DFT results

Calculations on Mn₂CaAs₂ in P3̄m1 ((0001) plane strained biaxially by +2%) with MS2 (remark: not the ground state; doubtful: the run may have ended in a false, metastable or unconverged electronic or spin state) yield a magnetic moment per atom of 0.83 μB per atom.

With DFT (r2SCAN), we obtain for CuIn₂Pd₅ in I4/mmm a bulk resistivity at room temperature of 9.2 μΩ·cm.